cubic BN (F-43m) with Si/(Si+N) = 1.56% (1.3×10²¹ cm⁻³), ordered neutral dopants, r2SCAN lattice parameters of the pristine host, site symmetry 3m, spin-orbit coupling neglected; r²SCAN (remark: not checked against measurements; another form is close in energy, and other methods may prefer it); calculated mean energy of the lowest minority-spin Si p level in the gap (above the valence band edge): 1.67 eV; calculated bottom of the lowest minority-spin Si p level in the gap (above the valence band edge): 1.49 eV; calculated top of the lowest minority-spin Si p level in the gap (above the valence band edge): 1.90 eV; filling of the lowest minority-spin Si p level in the gap: 100 %; share on Si of the lowest minority-spin Si p level in the gap: 27 %